First-principles data

With PET-OMat-S (machine-learned potential), we obtain for Pt incorporated on the Pd sublattice in CuLaPdSn2 in #67 (sublattice concentration 1/6) a ΔE_sub of -0.3 eV.